Calculations on cubic sodium lanthanum ruthenium hydride NaLaRuH$_6$ (F$\bar{4}$3m, no. 216) with PBEsol yield an effective mass of electrons of 0.70 m_e.
Calculations on rhombohedral CaB$_2$ZrO$_6$ (R$\bar{3}$c, no. 167) with r2SCAN yield an effective mass of electrons of 2.09 m_e.